Simulation summary

PBEsol ΔSCF on r2SCAN+rVV10 geometries run on hydroxylated (010) face of beta-Ga2O3 bearing 5.8 terminal and 5.8 bridging OH groups per square nanometer, surface Ga atom (bonded to 5 O, and to O of the adsorbate; 1.8 Å below the adsorbate-free surface's top heavy atom) beside the adsorbed product of the step O-GaEt2* + N2O → O-GaEt(OEt)* + N2 (earlier: GaEt3 binds at O-H and loses Et as C2H6), areal coverage of 0.73 per square nanometer (remark: its lab check passed, but had no case like this; the product may have lower forms) finished: ΔE_B(Ga 2p3/2) relative to the substrate line = -0.14 eV